Q: What does PET-OMAD-S (machine-learned potential) give for YWO4 (Cmmm) (-3% biaxial strain in the (001) plane) (remark: without LO-TO splitting)?
A: The highest phonon wavenumber at q = 0 (without LO–TO splitting) is 826 cm⁻¹.